formula & symmetry & system & theory & remark & enthalpy of formation [eV atom⁻¹] & experimental value \\
\hline
GeMg$_{2}$Pb$_{3}$Sn$_{2}$Te$_{8}$ & C2/m & - & DFT-PBEsol & - & -0.39 & - \\
Al$_{9}$CoRuW & R3 & - & DFT-PBEsol & - & -0.25 & - \\
Co$_{8}$Ru & I4/mmm & - & DFT-HSE06 & - & -0.11 & - \\
AlCo$_{7}$NiTa$_{3}$ & P3m1 & - & DFT-PBEsol & - & -0.27 & - \\
NbW2Se4Te2 & P3m1 & - & PET-MAD-S 1.6 (machine-learned potential) & doubtful: it includes the strain energy of another functional's geometry & -0.55 & - \\
CdO$_{8}$SiZn$_{5}$ & Immm & - & WC & doubtful: it includes the strain energy of another functional's geometry & -1.56 & - \\
C$_{4}$SiTa$_{2}$Ti & P3m1 & 30% unlike-species pairs, P3m1 ordering & rSCAN & doubtful: it includes the strain energy of another functional's geometry & -0.17 & - \\
CoNiY$_{2}$ & P4/mmm & - & DFT-HSE06 & - & -0.40 & - \\
In$_{2}$N$_{7}$Sc$_{5}$ & C2/m & 48% unlike-species pairs, C2/m ordering & vdW-DF-cx & - & -1.73 & - \\
AlAuHg$_{2}$Se$_{4}$ & I$\bar{4}$2m & - & DFT-HSE06 & doubtful: it includes the strain energy of another functional's geometry & -0.45 & - \\
PdPtSi$_{2}$ & Pmc2$_{1}$ & - & MACE-MPA-0 (machine-learned potential) & - & -0.62 & - \\
Al$_{2}$GaIn$_{3}$N$_{5}$P & Cm & - & PET-MAD-S 1.6 (machine-learned potential) & - & -0.52 & - \\
CdCuO$_{2}$ & I$\bar{4}$2d & - & DFT-PBEsol & - & -0.69 & - \\
Si$_{2}$Zr & P6$_{4}$22 & - & DFT-HSE06 & doubtful: it includes the strain energy of another functional's geometry & -0.55 & Si2Zr (C49, Cmcm): formation enthalpy -159 kJ/mol (298 K) \\
Hg5Mg2Te7 & R-3m & - & BEEF-vdW & doubtful: it includes the strain energy of another functional's geometry & -0.13 & - \\
Cs2GeCl2At2 & I4/mmm & - & DFT-PBEsol & - & -1.31 & - \\